DFT results

We ran r2SCAN meta-GGA on Fe3Co2Ga3 (R3m) (remark: doubtful) and found that its density of states within about 0.4 eV of the Fermi level is 0.699 states/eV per atom and its largest spin moment on one atom is 2.937 μB.

When a Ba_Ca center in CaNiAsN (P4/nmm) (on 1 of 8 sublattice sites) is calculated with r2SCAN+SOC, the density of states within about 0.4 eV of the Fermi level is 0.380 states/eV per atom.